Q: What does CCSD(T)//ωB97X-D3(BJ) give for electron-impact cracking of HfCl(OH)$_3$ gas to HfCl(OH)$_2$⁺ + OH + 2e⁻ (remark: not checked against measurements)?
A: The thermochemical threshold energy at 0 K is 12.62 eV.